orthorhombic La1 Pd4 Sb1 (Cmmm) by DFT-r2SCAN => width of the hyperbolic region 0.00 eV, average interband dielectric loss factor ε″ over the 800–2500 nm band 34